Computed values

formula & symmetry & method & maximum atom-resolved spin moment [Bohr magnetons] \\
\hline
MoBr$_{4}$ & C2/m & LDA & 0.181 \\